{"formula": "orthorhombic In6Cu6Zr", "sg": "Immm", "xc": "r2SCAN", "absorption cross section per particle volume (C_abs/V) for a small sphere immersed in water, 400 to 700 nm [μm²/μm³]": 10, "absorption cross section per particle volume (C_abs/V) for a small sphere immersed in water, 700 to 1350 nm [μm²/μm³]": 4.7}